Simulation summary

formula  space group  system  method  calculated energy gap at the surface [eV]
CsPbPSe4  Pnma  (010) surface, ending in half a plane of Se over CsPbPSe2  r2SCAN+rVV10  1.91